First-principles data

Calculations on the chalcopyrite CdSnAs2(110) surface (d_slab = 8.6 Å) with PBEsol+D3(BJ) (remark: doubtful: it includes the strain energy of another functional's geometry) yield a γ_surf of 0.8 J m⁻².